According to optB88-vdW on rev-vdW-DF2 geometries, an ordered monolayer of the carboxylic acid C7HF5O2 (R-COOH → RCOO* + ½ H2, R = pentafluorophenyl) on clean TiN(100) (3.2 molecules per nm², 2 per cell) (remark: not checked against measurements; noisy by about 0.05 eV) has a WF of the uncoated surface of 3.19 eV. At the harmonic transition-state theory on RPBE//rev-vdW-DF2 level, F transfer from adsorbed SiF$_{2}$CH$_{3}$ to the Ni/Si-terminated NiSi(010) surface (unit cell with b < a < c) to give SiFCH$_{3}$* and F* shows a log10(k$_{f}$/s⁻¹) at 200 °C of 7.1, a log10(k$_{f}$/s⁻¹) at 300 °C of 8.1, a log10(k$_{f}$/s⁻¹) at 400 °C of 8.8 and a log10(k$_{rev}$/s⁻¹) at 300 °C, per site at unit coverages of 5.6. According to HSE06, boron substituting for nitrogen (B$_{\mathrm{N}}$) in scandium aluminum nitride ScAl$_{7}$N$_{8}$ in Cm (an ordered alloy, on the 2a site with 4 Al neighbours at a mean 1.94 Å) (remark: an unsure finite-size correction; a charge may not be stable; the host's gap may be too narrow) has a transition level (+5/+6) above E$_{v}$ of 0.87 eV and a transition level (+5/+6) below E$_{c}$ of 4.48 eV. At the harmonic transition-state theory on RPBE//rev-vdW-DF2 level, the dissociation of adsorbed CH$_{3}$OH into adsorbed CH$_{2}$OH and H on (CH$_{3}$)$_{3}$CN-precovered Mo(110) (2.9 (CH$_{3}$)$_{3}$CN per nm²) (1.75 nm² cell) (remark: the reactant is unbound in this method, so this means little) shows a log10(k$_{f}$/s⁻¹) at 200 °C of 3.3, a log10(k$_{f}$/s⁻¹) at 300 °C of 4.9 and a log10(k$_{f}$/s⁻¹) at 400 °C of 6.0. According to PBEsol, monoclinic P21/c Hf$_{0.5}$Zr$_{0.5}$O$_{2}$ with 6.25% cation-site Ba doping and 3.12% of O sites vacant for charge compensation (clamped to the polar phase's (001) plane at +2% biaxial strain, in its own lowest orientation, one quasi-random Hf15Zr15Ba2O62 cell) (remark: not checked against measurements) has an energy difference from the polar Pca2_1 film, E − E$_{film}$(Pca2_1) of -41.1 meV per formula unit. At the r2SCAN with semicore states level, an O atom (bonded to 3 Ga at 1.81 to 2.15 Å) in amorphous Ga2O3 (defect-free, quenched sample 6) (remark: such values missed their lab check; a learned potential made the glass) shows a ¹⁷O quadrupolar coupling constant C_Q of 3.59 MHz. At the DD-PBE0 on HSE06 geometries level, chromium substituting for aluminum (Cr$_{\mathrm{Al}}$) in 2H-AlN (charge +2, spin 1/2, about Cs symmetry, nucleus: Al with 4 N at 1.87 to 1.97 Å, 3.12 Å from the atom with the most spin, mean of 2 alike) (remark: the isotropic part lacks core polarization) shows a ²⁷Al isotropic hyperfine coupling constant of 10.3 MHz and an axial part b of the aluminum-27 hyperfine interaction (A∥ = A$_{iso}$ + 2b) of 1.45 MHz. According to r2SCAN+rVV10, the band of the C-C stretch of CH bonded to two C and Hf (mixed with the bend of CH bonded to two C and Hf; C-C stretch of CH3 bonded to C; the highest in wavenumber of 4 such; one mode per cell) at the reacting site after the step O-H* + Hf(MeCp)2Me(OMe) → O-Hf(MeCp)2(OMe)* + CH4 on hydroxylated α-Al$_{2}$O$_{3}$(0001) slab bearing 15.3 bridging OH per square nanometer of surface (1.4 nm² cell) (remark: the product may have lower forms) has an average length of the stretching bonds of 1.413 Å, a k$_{∥}$ (Cartesian, interatomic, along the bond) of 29.2 eV/Å² and a relative contribution of the named vibration to the band of 46 %. At the r2SCAN+rVV10 level, a C atom (in C8H21HfO4; bonded to 3 H and C; C-C 1.51 Å) of reacted Hf(OEt)4 (turned into C8H21HfO4 (with H from the slab, on Ru)) on Ru(0001)-(1×1)-H with H in all fcc hollows (coverage 0.63 per nm²) (remark: other products may be lower) shows a bond distance R(C–H) of 1.09 Å and a vertical distance above the highest heavy atom of the adsorbate-free surface of 5.1 Å. At the r2SCAN+rVV10 level, the etch step (*N)3SiF + Cl(g) → (*N)2SiClF + *N• (Cl• breaking the Si-N back bond, from the Si side) on amorphous Si$_{3}$N$_{4}$ with F and NH surface densities of 4.3 and 4.3 nm⁻², respectively (at a site with one Si that starts bonded to F at 1.58, N at 1.73, N at 1.77 and N at 1.80 Å, whose 1.80 Å bond breaks, 1.16 nm² cell) (remark: one patch of a glass that a learned potential made; one site of one small amorphous model; the surface is metastable, as it has a lower form) shows a highest occupied orbital energy of the initial slab on the absolute vacuum scale of -6.24 eV, an energy of the lowest unoccupied state of the initial slab, referenced to vacuum of -2.20 eV, a μ$_{⊥}$(TS) − μ$_{⊥}$(initial surface) per cell, positive toward the vacuum of -0.26 e Å and a Hirshfeld charge on the reacting N atom at the transition state of -0.33 e. At the LC-ωPBE-D3(BJ)/SMD//B3LYP-D4 level, aqueous-phase scission of the indium–oxygen bond in In(OH)$_{2}$(H$_{2}$O)-OIn(OH)$_{2}$(H$_{2}$O) (a molecular model for In$_{2}$O$_{3}$) by HF (3 further explicit waters, etchant at 1 mol/L, a path on which the metal first binds the new group) (remark: this method missed its lab check; includes the metal's uptake of water; the metal may hold too few waters; forms with a further bridge, which can be much lower, were left out) shows a G(reactant complex) − G(separated reactants) at 25 °C of -67.8 kJ mol⁻¹, a first transition-state free energy referenced to the reactants at infinite separation (indium–fluorine bond formation, 25 °C) of -30.8 kJ mol⁻¹, a Gibbs free energy change ΔG on going from the separated reactants to the second TS (In–O scission) at 25 °C of -45.6 kJ mol⁻¹ and a ΔG$_{PC}$ relative to isolated reactants (T = 25 °C) of -53.1 kJ mol⁻¹. At the LDA level, polar orthorhombic (Pca21) HfO2 with Ce on 12.5% of the cation sites (clamped to the polar phase's (001) plane at +2% biaxial strain, in its own lowest orientation, one quasi-random Hf28Ce4O64 cell) (remark: not checked against measurements) shows an energy difference from the polar Pca2_1 film, E − E$_{film}$(Pca2_1) of -12.4 meV per formula unit. According to PBEsol on r2SCAN geometries, lithium substituting for aluminum (Li$_{\mathrm{Al}}$) in Au-Al compound AuAl$_{2}$ in Fm$\bar{3}$m (rich limits set by the pure elements or spontaneous vacancies, ignoring other compounds) (remark: not checked against measurements) has a defect formation energy of dissolved Li, Au-rich chemical potentials, bulk Li reference of -0.48 eV and a defect formation energy of dissolved Li, Al-rich chemical potentials, bulk Li reference of 0.20 eV. According to r2SCAN with half a core hole, an O atom (neighbours Ga at 1.92 Å (which has 5 O), In at 2.04 Å (5 O), In at 2.13 Å (5 O)) in a-InGaO (In:Ga = 2:1) (defect-free, quenched sample 3, 1 eV broadening, energy scale calibrated to ZnO's measured peak) (remark: such values missed their lab check; a learned potential made the glass) has an oxygen K-edge XAS onset (0.25 Mb cross-section threshold) of 531.18 eV, an E$_{centroid}$ (O K-edge XAS, 528–548 eV) of 539.21 eV, a X-ray absorption peak energy E$_{p}$ (O K edge, 1st of 5 peaks) of 534.8 eV, an energy position of oxygen K-edge XANES peak 2 of 5 of 537.3 eV, a position of the 3rd of 5 oxygen K-edge X-ray absorption peaks of 539.4 eV and an O K-edge XAS peak position (4th of 5 peaks) of 541.4 eV. At the r2SCAN+rVV10//rev-vdW-DF2 level, the reaction WO2Cl2* → WOCl2* + O* on Si-terminated tetragonal WSi2(112) precovered with 4.8 CH3 per nm² (1.24 nm² cell) (remark: the same calculation in rev-vdW-DF2 missed its lab check on clean surfaces' barriers; the surface itself rearranges; the layer rearranges into a higher form than its reference, and a lower one may exist; the saddle has no imaginary mode on a rigid slab) shows an energy barrier for the surface reaction from the adsorbed initial state of 0.27 eV. At the harmonic transition-state theory on RPBE//rev-vdW-DF2 level, the reaction Ir(MeCp)(cod)* → Ir(cyclo[C(CH2)CHCHCHCH])(cod)* + H* on Ir(100) (cod: 1,5-cyclooctadiene) (remark: an adsorbate's ring lies on the surface, and has nearly left its metal) shows a log10(k$_{rev}$/s⁻¹) at 300 °C, per site at unit coverages of -8.8. At the HSE06-D3(BJ)//r2SCAN+rVV10 level, the etch step (*Si)(*SiH)2SiI + HI(g) → (*Si)(*SiH)SiI2 + *SiH2 (HI breaking the Si-Si chain bond) on Si(110) surface with each topmost Si atom bonded to one H atom (1.25 nm² cell) (remark: its k-points omit Γ, so the gap may be too wide) shows a calculated pre-reaction bandgap of the thin slab with surface states of 2.50 eV, a highest occupied orbital energy of the initial slab on the absolute vacuum scale of -5.71 eV, an energy of the lowest unoccupied state of the initial slab, referenced to vacuum of -3.20 eV and a calculated post-reaction thin-slab bandgap (products adsorbed, surface states included) of 2.01 eV. According to r2SCAN, vacancy-mediated migration of scandium in Rh-Al compound RhAl in Pm$\bar{3}$m (on Al's site, paired with a vacancy of Al) has a Bader charge on Sc at the saddle point of 1.55 e, a m_Sc at the TS of 0 μB, a V$_{rel}$ (saddle point) of 5.1 Å^3 and a closest Sc-Rh contact in the saddle-point configuration of 2.39 Å. According to r2SCAN+rVV10//rev-vdW-DF2, CH$_{3}$CH(CH$_{3}$)NC(CH$_{3}$)NC(CH$_{3}$)CH$_{3}$ on Al/Cu-terminated θ-CuAl$_{2}$(101) (remark: the same calculation in rev-vdW-DF2 missed its lab check) has an adsorption energy E$_{ads}$ (negative = bound) of -2.57 eV and a formation energy relative to CH$_{4}$(g), NH$_{3}$(g) and H$_{2}$(g) of 6.37 eV. According to ωB97M-V//ωB97X-D3(BJ), the reactant complex of the gas-phase protolysis Hf(N(CH3)2)3Cp + N2H4 → Hf(N(CH3)2)3(NH2NH) + CpH (singlet) (remark: not checked against measurements) has an enthalpy minus the summed enthalpies of the isolated reactants, all at 298 K of -43.3 kJ mol⁻¹. At the PBE0-D3(BJ)/SMD//B3LYP-D4 level, the cleavage of the Sn–O bond by H$_{2}$O$_{2}$ (O–O bond retained) in water for the Sn(OH)-OSnOH cluster model of SnO (3 further explicit waters, etchant at 1 mol/L, a second alternative to the lowest path found, a path on which the metal first binds the new group) (remark: this method missed its lab check; the metal has fewer neighbors than in many solids, so may react far more easily than its film; the metal may hold too few waters; ωB97M-V's barriers on metals are below measured ones; forms with a further bridge, which can be much lower, were left out) shows a ΔG‡ at 25 °C (maximum rise in G from the reactants or any prior minimum) of 45.2 kJ mol⁻¹. At the rev-vdW-DF2 level, an ordered monolayer of the carboxylic acid C9H18O2 (R-COOH → RCOO* + ½ H2, R = octyl) on clean Ni(111) (3.85 molecules per nm², 1 per cell) shows a tail gauche bond count of 0 per cell, an average number of molecule–surface bonds of 2 per molecule and a mean O_ads–Ni_surf bond length of 1.94 Å. At the HSE06 on r2SCAN+rVV10 geometries level, polar orthorhombic (Pca21) ZrO2 with N on 3.12% of the anion sites and compensating vacancies on 1.56% of the O sites ((001) film at +2% biaxial strain, Zr32O61N2 cell, uniform polarization reversal with the polar and spacer layers swapping roles) shows a calculated band-gap energy (at the transition state) of 3.96 eV. At the r2SCAN on HSE06 geometries level, Si on Ga's site next to a vacancy of Ga in zinc-blende GaAs in F-43m (charge 0, spin 1, about C1 symmetry, nucleus: As with 3 Ga at 2.45 to 2.46 Å, with the most spin) (remark: the ground state is unsure) shows a ⁷⁵As nuclear quadrupole coupling constant of 78.1 MHz and an atomic spin population (Voronoi partitioning) of 0.497 electrons. At the r2SCAN level, the niobium–sulfur complex (Nb$_{\mathrm{Hf}}$–S$_{\mathrm{O}}$) in monoclinic HfO$_{2}$ (charge +1, on the O site with 3 Hf at 2.04 to 2.14 Å) shows a Bader charge on a single O atom at 2.2 Å from the defect centre, the lower of 2 distinct values there of -1.32 e, a 2-atom average QTAIM charge for the higher-valued of 2 kinds of O site 2.2 Å from the defect centre of -1.24 e, a Bader charge on a single O atom at 2.3 Å from the defect centre of -1.31 e, a Bader charge on a single O atom at 2.9 Å from the defect centre of -1.29 e, a Bader charge on a single Hf atom at 3.0 Å from the defect centre, the lower of 2 distinct values there of 2.59 e and a q$_{Bader}$(Hf) for one atom 3.0 Å from the defect center (higher of 2 distinct values at this distance) of 2.65 e. At the r2SCAN level, Hf solute atom at the Σ3 (112) symmetric tilt grain boundary about [1$\bar{1}$0] in fcc Rh (substituting on the most compressed Rh site, one solute atom per 0.71 nm²) (remark: this method missed its lab check) shows a ΔE$_{seg}$ (bulk Rh substitutional reference, negative = exothermic segregation) of 0.15 eV. According to TASK on r2SCAN geometries, S-doped BAs (F-43m, 3.12% of As sites substituted, 1.1×10²¹ cm⁻³) (periodic array of neutral dopants, at the undoped r2SCAN lattice, no spin-orbit coupling) (remark: not checked against measurements) has a zone-folding-corrected Fermi velocity ratio v$_{F}$(doped)/v$_{F}$(undoped band) of 0.93, a fraction of spectral weight remaining in the unfolded band at the Fermi surface (FS) of 87 %, a S character of the band at the Fermi surface of 8.1 % and a band weight on replaced host atom (undoped, at FS) of 1.8 %. At the ωB97M-V//ωB97X-D3(BJ) level, gaseous Sn(dmae)2 (name: bis(2-dimethylaminoethoxo)tin) (remark: not checked against measurements) shows a vertical ionization energy of 7.30 eV and an adiabatic ionisation potential (AIP) of 6.87 eV. At the rev-vdW-DF2 level, the reaction Si3H8* → SiH3SiH2* + SiH3* on Si-terminated NbSi2(10-12) precovered with 7.8 CH3 per nm² (1.53 nm² cell) (remark: this method missed its lab check on clean surfaces' barriers; the saddle has no imaginary mode on a rigid slab; the surface itself rearranges; the layer rearranges into a higher form than its reference, and a lower one may exist; may include a further rebuilding of the surface; it binds differently on the clean surface; the clean surface's value is doubtful; further bonds break past the saddle) shows a transition-state destabilization relative to the clean surface, both energies referenced to the gas (positive = less stable) of 2.21 eV. At the LAK ΔSCF on r2SCAN geometries level, an In atom (neighbours O at 2.07, 2.12, 2.12 and 2.19 Å; H at 1.77 Å; nearest metal Zn at 2.86 Å; 1.77 Å from the defect) at interstitial H (charge -1; as H on metal; nearest metals In at 1.8 Å, Zn at 2.4 Å, Zn at 2.5 Å, In at 2.8 Å and Zn at 3.0 Å) in amorphous In-Ga-Zn oxide (In:Ga:Zn = 2:1:3) (remark: not checked against measurements; a learned potential made the glass; usually not the lowest form at this charge; without the cell's charged background, about 0.2 eV higher per unit of positive charge) shows an In 3d core-level binding energy shift relative to the In average in the defect-free film of -0.35 eV. According to optB86b-vdW on r2SCAN geometries, vacancy-mediated migration of magnesium in titanium boride TiB$_{2}$ in P6/mmm (on Ti's site, paired with a vacancy of Ti) (remark: not checked against measurements; may not be converged with the cell's size) has an E$_{b}$(solute–vacancy), with E$_{b}$ > 0 for attraction of -0.21 eV. According to r2SCAN+rVV10 with PBEsol's Born charges and ε∞, perovskite BaZrO3 with 1 Mg for Zr and 2 Nb for Zr in 8 formula units (lowest arrangement found, stress-free, space group P4/m, pseudocubic axes a ≤ b ≤ c, single domain at 0 K and fixed strain) (remark: not checked against measurements; its symmetry isn't settled) has a secant permittivity along a between ±1 MV/cm of 62.3, a field-induced polarization along a at 1 MV/cm of 5.43 μC cm⁻² and an energy stored per unit volume at 1 MV/cm in the a direction of 2.68 J/cm³.